DFT results

According to PBE0, rutile TiO2 in P42/mnm has a calculated lowest direct band-gap energy E_dir of 4.018 eV. In experiments on it, the smallest direct gap is 3.2 eV (rutile). According to RPBE+D3, As1 Li2 O12 Sb1 Sr6 in R-3 has a calculated lowest direct band-gap energy E_dir of 3.660 eV. According to HSE06@PBE, Ga3P2N in Cc (+3% uniaxial strain along [100]) has a calculated lowest direct band-gap energy E_dir of 1.748 eV. At the DFT-HSE06 level, ordered ScTa0.5Nb0.5O4 in P2 shows a calculated lowest direct band-gap energy E_dir of 5.242 eV. At the DFT (LDA) level, a sheet of Sn3Se5S shows a calculated lowest direct band-gap energy E_dir of 1.143 eV. At the HSE06@PBE level, ordered GeS0.5Se0.25Te0.25 in Pm ((001)-plane biaxial strain: +2%, cell clamped out of plane) shows a calculated lowest direct band-gap energy E_dir of 1.260 eV. At the GW (G0W0 from PBE) level, ordered K0.5Na0.5GaTe2 in I422 (+2% [110] uniaxial strain) shows a calculated lowest direct band-gap energy E_dir of 1.475 eV. According to GW (G0W0 from PBE), O1 Zn1 (+2% [0001] uniaxial strain) has a calculated lowest direct band-gap energy E_dir of 1.783 eV. In experiments on unstrained O1 Zn1 (adamantine, P63mc), the band gap is 3.3 eV (300 K). At the PBE+D3(BJ) level, ordered InSe0.5S0.5 in P-6m2 shows a calculated lowest direct band-gap energy E_dir of 0.527 eV. At the DFT-PBEsol level, ordered MgSe0.4Te0.6 in C2/m (+2.25% shear, axes [100] and [010]) shows a calculated lowest direct band-gap energy E_dir of 0.895 eV. At the DFT-HSE06 level, ordered Sn0.5Ge1.5SiN4 in Pm (+6.75% shear, axes [001] and [010]) shows a calculated lowest direct band-gap energy E_dir of 3.697 eV. According to GLLB-SC, ordered ZnS0.5Se0.5 in P-4m2 has a calculated lowest direct band-gap energy E_dir of 2.887 eV.